{"compound": "bonshtedtite (Na₃Fe(CO₃)(PO₄))", "method": "r2SCAN+U and HSE06", "electronic part of the relative permittivity (εel)": 2.48, "ε_ionic": 4.57, "refractive index n": 1.57, "birefringence magnitude": 0.053, "reflectance R (hν < Eg)": 0.050, "clamped-ion polarisability [Å³ per formula unit]": 11.9}
{"compound": "wurtzite BeS", "method": "r2SCAN meta-GGA", "position of the strongest Raman peak [cm⁻¹]": 556, "area % of the strongest Raman peak": 40, "absolute Raman efficiency of the dominant peak [×10⁻⁹ per cm per sr]": 46, "Raman scattering efficiency dS/dΩ summed over all modes [×10⁻⁹ per cm per sr]": 110, "average electronic dielectric constant": 4.94}